[HSE] Rb3Nb2AsSe11 (Cc), on the r2SCAN+rVV10 structure: calculated least direct gap = 2.02 eV
[HSE06+D3] cotunnite-type calcium dihydride (Pnma): calculated least direct gap = 4.91 eV
[SCAN] antifluorite dimagnesium germanide (Fm-3m): calculated least direct gap = 1.58 eV [observed: smallest direct gap 1.64 eV (antifluorite, E0 transition at k = 0, tentative assignment, electroreflectance)]
[PBE0] VMoO5 (vanadyl molybdate) (P4/n): calculated least direct gap = 4.09 eV [observed: optical gap 0.9 eV (direct allowed extrapolation, lower of two edges, photoacoustic spectroscopy)]
[r2SCANh] rock-salt manganese monoxide: calculated least direct gap = 3.37 eV
[an optimally tuned hybrid with spin-orbit coupling] InVO4 (Cmcm), on the r2SCAN structure: calculated least direct gap = 5.34 eV
[r2SCAN+D4] LiClO4 (lithium perchlorate) (Pnma): calculated least direct gap = 7.11 eV
[r²SCAN] CuAlTe2 (copper aluminum telluride) (I-42d): calculated least direct gap = 1.60 eV [observed: band gap 2.06 eV]
[rev-vdW-DF2] Ba3Dy2P4S16 (Pbcn) (remark: 4f levels left out): calculated least direct gap = 2.25 eV
[HSE06+D3] Ga2SnGeS6 (Fdd2) (remark: D3 may have made this false; it relaxed far from the starting structure): calculated least direct gap = 2.43 eV
[LAK] diamond (carbon), on the r2SCAN structure: calculated least direct gap = 6.11 eV [observed: smallest direct gap 7.4 eV (diamond, single crystal, 300 K, type IIa, optical)]
[r2SCANh] rock-salt rubidium fluoride (Fm-3m), on the r2SCAN structure: calculated least direct gap = 7.45 eV [observed: band gap 10.4 eV]